When polar orthorhombic (Pca21) ZrO₂ with Mg on 6.25% of the cation sites and W on 6.25% of the cation sites (cell and ions relaxed to zero stress, single Zr₂₈Mg₂W₂O₆₄ SQS cell, single-domain state, 1 along the long axis, 3 along P measured from the fluorite phase) is calculated with HSE06 hybrid DFT (remark: not checked against measurements), the elastic constant C11 is 263 GPa, the elastic constant C22 is 369 GPa, the elastic constant C33 is 368 GPa, the elastic constant C23 is 113 GPa, the elastic constant C13 is 63 GPa and the elastic constant C12 is 96 GPa.

We ran r2SCAN+rVV10 on rev-vdW-DF2 geometries on an ordered monolayer of the thiol C11H25NS (R-SH → RS* + ½ H2, R = 11-aminoundecyl) on clean Ag(111) (3.97 molecules/nm², 2 per cell) (remark: not checked against measurements) and found that its work function of the uncoated surface is 4.55 eV.

When an intermediate of the gas-phase ligand exchange Ni(CH2CHCH2)Cp + BCl3 → NiCpCl + BCl2CH2CHCH2 (2S+1 = 1, both reactant-side and product-side bonds present) is calculated with PW6B95-D3(BJ)//ωB97X-D3(BJ) (remark: not checked against measurements), the enthalpy at 298 K relative to the separated reactants is -60.4 kJ/mol.

We ran PBEsol on HSE06 geometries on the V_{N}–Li_{Ga} pair in GaN (charge 0, spin 1/2, about Cs symmetry, nucleus: Ga with 3 N at 1.89 to 1.90 Å, 3.47 Å from the atom with the most spin) (remark: this charge is never the stable one) and found that its quadrupole coupling eQVzz/h of ⁶⁹Ga is 81.4 MHz and its net spin on the atom (in its Voronoi cell) is 0.144 electrons.

We ran CCSD(T)//ωB97X-D3(BJ) on the gas-phase dissociative electron attachment e⁻ + GaMe2(nBu) → GaMe(nBu)⁻ + CH3 (remark: not checked against measurements) and found that its thermochemical threshold energy at 0 K is 2.14 eV.

When a Zn atom (neighbours O at 1.99, 1.99, 2.12 and 2.41 Å; H at 1.69 Å; nearest metal In at 2.97 Å; 1.69 Å from the defect) at interstitial H (charge -1; as H on metal; nearest metals Zn at 1.7 Å, Zn at 1.9 Å, In at 2.3 Å, Zn at 2.5 Å and Zn at 3.1 Å) in amorphous In-Ga-Zn-O (In:Ga:Zn = 5:1:6) is calculated with LAK ΔSCF on r2SCAN geometries (remark: not checked against measurements; a learned potential made the glass; usually not the lowest form at this charge; includes a lasting rearrangement of the glass; without the cell's charged background, about 0.2 eV higher per unit of positive charge), the core-level Zn 2p binding-energy shift (relative to its element's mean in the defect-free film) is 0.09 eV.

When gaseous CuCl(OH) (name: chloro(hydroxo)copper) is calculated with G0W0@ωB97X-D3(BJ)//ωB97X-D3(BJ) (remark: not checked against measurements), the binding energy of occupied level 7 (counted from the highest, with levels of like energy grouped) is 12.4 eV, the binding energy of occupied level 8 (counted from the highest, with levels of like energy grouped) is 12.5 eV, the binding energy of occupied level 9 (counted from the highest, with levels of like energy grouped) is 12.7 eV, the binding energy of occupied level 10 (counted from the highest, with levels of like energy grouped) is 12.7 eV, the binding energy of occupied level 11 (counted from the highest, with levels of like energy grouped) is 13.3 eV and the binding energy of occupied level 12 (counted from the highest, with levels of like energy grouped) is 13.5 eV.

When the reaction SiH3Cl* → SiH3* + Cl* on Si-terminated TaSi2(10-12) precovered with 9.2 Cl per nm² (1.53 nm² cell) is calculated with optB88-vdW//rev-vdW-DF2 (remark: the same calculation in rev-vdW-DF2 missed its lab check on clean surfaces' barriers; the layer has a lower arrangement that the search missed; the barrier may be too high, as the path starts above the reactants' lowest state; the surface itself rearranges; counts from the reactant's rearranged layer; the top may be too high, as its layer is in a higher form than the reactant's; may include a further rebuilding of the surface; the layer is metastable; it binds differently on the clean surface), the energy of the transition state less that on the clean surface, both relative to the gas is 3.10 eV.

We ran r2SCAN meta-GGA on the C_O-H complex near the amorphous Al₂O₃/bixbyite In₂O₃(001) interface (depth in a-Al₂O₃ = 0.4 Å, relative to interface 1) (remark: one site in one model; includes a wider rearrangement of the stack; the passivant doesn't stay bonded at the defect; an unsure charge correction; not checked against measurements) and found that its passivation reaction energy (negative if exothermic) exchanging atoms with H2 molecules (Fermi level at mid-gap of bixbyite In2O3) is -1.69 eV.

We ran rev-vdW-DF2 on the step cyclo[C(CH₃)(SiCl)CHCHCHCH]* → cyclo[C(CH₃)(Si)CHCHCHCH]* + Cl* on silicon-terminated HfSi(210) (axes b < c < a) and found that its Si-Cl distance in the transition state (breaking bond) is 2.69 Å, its magnitude of the transition state's imaginary frequency (rigid slab) is 79 cm-1, its net Bader charge on the adsorbate in the transition state is -0.74 e and its zero-point correction to the forward barrier is -0.01 eV.

When the etch step (*Ge)2(*GeH)Ge(OH) + HF(g) → (*Ge)2(*GeH)GeF + H2O(g) (HF replacing OH) on OH/H-terminated Ge(100)-(2×1) (one of each per dimer, all OH on one side of the row) (the Ge whose 1.80 Å bond is severed, initially bonded to O (1.80 Å) and Ge (2.44, 2.45, 2.52 Å), simulation cell of 1.28 nm²) is calculated with HSE06-D3(BJ)//r2SCAN+rVV10 with a CCSD(T) cluster correction (remark: r2SCAN+rVV10 missed its lab check on barriers), the activation barrier (from the adsorbed state) is 0.76 eV, the transition-state energy (relative to the separated reactants) is 0.09 eV, the reverse barrier (from the adsorbed products) is 0.79 eV and the overall barrier (largest rise from any state to a later one, desorption included) is 0.76 eV.

When the formation of CH* and O* from HCO* on the Al/Co-terminated CoAl(110) slab with Al(CH₃) preadsorbed at a surface density of 3.3 nm⁻² (0.91 nm² surface supercell) is calculated with harmonic transition-state theory on optB88-vdW//rev-vdW-DF2 (remark: the same calculation in rev-vdW-DF2 missed its lab check on clean surfaces' barriers; the program warned about an electronic state), the log10 of the forward rate constant in s⁻¹ (200 °C) is 8.0, the log10 of the forward rate constant in s⁻¹ (300 °C) is 8.9, the log10 of the forward rate constant in s⁻¹ (400 °C) is 9.5 and the log10 of the backward rate constant in s⁻¹ (300 °C, per site at unit coverages) is 1.2.

We ran r2SCAN meta-GGA on the Hᵢ–N_{B} pair in h-BN (at the measured lattice, charge +1, atom: B with 3 N at 1.43 to 1.47 Å, 2.5 Å from the defect) and found that its Bader charge of B (ground state) is 2.22 e and its change in the Bader charge of B (from the perfect crystal) is 0.00 e.

We ran HSE06 hybrid DFT on the S_{O}–C_{O} pair in baddeleyite-type HfO₂ (charge -1, spin 1/2, on the O site with 4 Hf at a mean 2.20 Å and the O site with 3 Hf at a mean 2.08 Å, about C1 symmetry, nucleus: Hf with 5 O at 2.04 to 2.35 Å, 1 C at 2.17 Å and 1 S at 2.54 Å, 2.17 Å from the atom with the most spin) (remark: this charge is never the stable one; the isotropic part lacks core polarization) and found that its principal ¹⁷⁷Hf hyperfine value (smallest in size) is -13.4 MHz, its principal ¹⁷⁷Hf hyperfine value (middle in size) is -16.9 MHz and its principal ¹⁷⁷Hf hyperfine value (largest in size) is -19.6 MHz.

We ran GGA-PBEsol on the band of the Si-Al stretch of Al bonded to two Al, C, N and Si (one mode per cell) at the reacting site after the step SiMe3* → SiMe2* + Me* (earlier: SiMe3(NMe2) dissociates at its bond to NMe2) on clean Al(111) (1.1 nm² supercell) (remark: not checked against measurements; the product may have lower forms) and found that its infrared intensity (per cell, field normal to the surface) is 0.1 km/mol.

We ran r2SCAN + Boltzmann transport on orthorhombic CoYSi₂ [#63] (remark: this method missed its lab check) and found that its electron mean free path at 295 K, as ρλ over the phonon-limited resistivity (along a) is 5.47 nm, its electron mean free path at 295 K, as ρλ over the phonon-limited resistivity (along b) is 4.55 nm, its electron mean free path at 295 K, as ρλ over the phonon-limited resistivity (along c) is 5.56 nm, its current-weighted electron mean free path at 295 K (along a) is 6.10 nm, its current-weighted electron mean free path at 295 K (along b) is 4.68 nm and its current-weighted electron mean free path at 295 K (along c) is 6.00 nm.

We ran DD-PBE0 on HSE06 geometries on the Y_{La} defect in hexagonal La₂O₃ [#164] (charge -1, spin 1/2, about Cs symmetry, nucleus: La with 7 O at 2.37 to 2.86 Å, with the most spin) (remark: hardly checked against measurements for such a metal; the defect's images may have set the spin's place; the orbital term is left out, and may be large; the isotropic part lacks core polarization) and found that its isotropic ¹³⁹La hyperfine coupling a is -9.27 MHz and its axial ¹³⁹La hyperfine coupling b (A∥ = a + 2b) is 5.16 MHz.

When CH₃OH* → CH₂OH* + H* on acac-precovered Mo(110) (2.3 acac/nm²) (1.75 nm² cell, acac: acetylacetonate) is calculated with r2SCAN+rVV10//rev-vdW-DF2 (remark: the same calculation in rev-vdW-DF2 missed its lab check on clean surfaces' barriers; the layer has a lower arrangement that the search missed; the barrier may be too high, as the path starts above the reactants' lowest state; any barrier to entering the layer is left out), the energy of the transition state relative to the gas-phase reactant is 0.04 eV.

We ran GGA-PBEsol on anatase TiO2 with 1 Nd for Ti and 1 interstitial H in 16 formula units (lowest arrangement found, stress-free, space group Pm, the ideal anatase cell's axes a ≤ b) (remark: not checked against measurements; includes local shifts around the defects) and found that its mean polar displacement of Ti along a is 0.000 Å, its mean polar displacement of Ti along b is 0.000 Å, its mean polar displacement of Ti along c is 0.014 Å and its ionic polarization from formal charges is 3.6 μC/cm².

When the band of the free N-H stretch of hydrogen-bonded NH2 bonded to Hf and Si (the higher in wavenumber of 2 such; one mode per cell) at the reacting site before the step N-H* + N-Hf(NH2)3* → (N)2Hf(NH2)2* + NH3 (earlier: HfCl4 binds at N-H and loses Cl as HCl, then NH3 replaces the grafted group's Cl with NH2, releasing HCl (three times)) on β-Si₃N₄(0001) surface terminated with 6.0 NH₂ and 6.0 NH per nm² (1.5 nm² supercell) is calculated with GGA-PBEsol (remark: not checked against measurements; rough, from few k-points), the infrared intensity (per cell, summed over both in-plane directions) is 25 km/mol.

When interstitial Si near the interface of HfO2/SiO2 on Si(001) (1.3 Å into the amorphous HfO2 from interface 2, the first interface of SiO2 with HfO2, bonded to 1 Hf + 3 O at charge +2, bonded to 3 O + 1 Si at charge 0) is calculated with TASK (remark: one site in one model; includes a wider rearrangement of the stack; its depth differs with its charge; the same calculation in HSE06 missed its lab check), the transition level above valence band of Si (+2/+1) is 0.73 eV and the transition level above valence band of Si (+1/0) is 0.73 eV.

When a Cl atom (in BCl2; bonded to B; one of 2 alike) of reacted BCl3 (split into BCl2 (on O) and Cl (on In)) on clean In₂O₃(111) (bixbyite, space group Ia-3) (surface coverage 0.56 nm⁻²) is calculated with HSE06 ΔSCF on r2SCAN+rVV10 geometries (remark: not checked against measurements; other products may be lower), the core-level Cl 2p3/2 binding-energy shift (relative to Cl bonded to B in gaseous BCl3) is -1.96 eV.

When an ordered monolayer of the amine C6H7N (R-NH2 → RNH2*, R = phenyl) on clean Ir(111) (5.24 molecules/nm², 2 per cell) is calculated with BEEF-vdW on rev-vdW-DF2 geometries (remark: not checked against measurements), the work function of the uncoated surface is 5.72 eV.

We ran HSE06 (partly with r2SCAN force constants) + T-matrix and Boltzmann transport on Cu on Ga's site in α-Ga2O3 [R-3c] (neutral, 2 unpaired electrons, 1e20 defects/cm³) (remark: the same calculation in r2SCAN missed its lab check; leaves out scattering by the defect's spin or reorientation) and found that its mean phonon-defect scattering rate from the mass change alone (1.5 THz) is 0.0020 ns⁻¹, its mean phonon-defect scattering rate from the mass change alone (2 THz) is 0.0072 ns⁻¹, its mean phonon-defect scattering rate from the mass change alone (3 THz) is 0.053 ns⁻¹, its mean phonon-defect scattering rate from the mass change alone (4 THz) is 0.37 ns⁻¹, its mean phonon-defect scattering rate from the mass change alone (6 THz) is 0.81 ns⁻¹ and its mean phonon-defect scattering rate from the mass change alone (8 THz) is 1.1 ns⁻¹.